{"compound": "amorphous Si41Al31Sc28 oxide", "method": "hybrid DFT (HSE06)", "remark": "a learned potential made the glass", "calculated band gap (tail states included) [eV]": 5.673}